{"formula": "Ga1 In1 O4 Zn1", "sg": "P2/m, monoclinic", "case": "Mg-F pair (Mg(Zn)–F(i)), with its cations ordered, net spin 2 μB at charge +1 and 1 μB at charge 0, in a metastable form at charge 0", "xc": "HISS", "remark": "the same atoms are lower as another defect; the spin is unsure; from an extrapolated curve; such values missed their lab check", "E(q = +1, Req of q = 0) − E(q = +1, Req of q = +1) [eV]": 1.36, "electron–phonon coupling strength (Huang–Rhys factor) in charge state +1, from the geometry of charge state 0": 47}
{"formula": "O-on-N substitution close to the Al2O3/GaN(0001) heterointerface", "case": "1.1 Å into the GaN from interface 2, the N face, (000-1), of GaN against Al2O3, at a site bonded to 1 Al + 3 Ga, Fermi level at the VBM of GaN, against O2 molecules and N2 molecules", "xc": "r²SCAN", "remark": "one site in one model; not checked against measurements", "defect formation energy E_f for q = +1 [eV]": -4.16}